First-principles data

crystal & system & functional & remark & favored charge state at E_F = E_V of orthorhombic Hf0.5Zr0.5O2 [e] & stable charge q for E_F at the CBM of orthorhombic Hf0.5Zr0.5O2 [e] \\
\hline
O vacancy plus F close to the interface between orthorhombic-phase Hf0.5Zr0.5O2(100) and amorphous SiO2 & 1.8 Å deep in the o-phase Hf0.5Zr0.5O2, relative to interface 1 & HISS & one site in one model; shallow levels aren't counted & 1 & 0.00 \\
missing oxygen atom with 2 added fluorine atoms near the interface of o-Hf0.5Zr0.5O2(100) on a-Al2O3 & d_int = 0.0 Å (in a-Al2O3, from interface #1) & TASK & one site in one model; shallow levels aren't counted; includes a wider rearrangement of the stack & 2 & -2 \\